SnSb3 (space group Pmm2), neutral H interstitial defect, Sn-rich limit, 32-atom supercell by SCAN+rVV10 (remark: doubtful: it includes the strain energy of another functional's geometry) -> formation energy 0.80 eV